DFT results

DFT (PBEsol) predicts that AlGaPAs in Pmm2, #25 (-2.4% uniaxial deformation along [010]) has a lowest optical phonon frequency at Γ (imaginary shown as negative) of 92.69 cm-1.
DFT-LDA predicts that MoSiC2 in P63mc, #186 has a near-Fermi-level density of states (DOS, window half-width ≈ 0.2 eV) of 0.436 states/eV per atom.
DFT (r2SCAN) predicts that an ultrathin sheet of PtSe2 has a mean in-plane stiffness (2D Young's modulus) of 75.65 N/m.
MACE-MPA-0 (machine-learned potential) predicts that Sn2PbSi in P21/m has a lowest optical phonon frequency at Γ (imaginary shown as negative) of 23.28 cm-1.
DFT (PBE) predicts that SnTiPb2O6 in Pmm2, #25 ((100) in-plane biaxial strain of +1.5%) has an energy relative to the unstrained structure of 2.556 meV per atom and a mean biaxial stress (tension positive) of 2.114 GPa.
PET-OMat-S (machine-learned potential) predicts that Nb3MoO8 in Cmmm has a mean atomic volume of 12 Å3/atom.
DFT (PBE) gives SbBO3 in P21/m, #11 a directional harmonic mean hole mass ⟨1/mh*⟩⁻¹ of 2.096 m0.
DFT (PBE) predicts that Al2GeSiO7 in Cm (+0.5% biaxial strain in the (001) plane) has a CBM effective mass of 0.44 m0.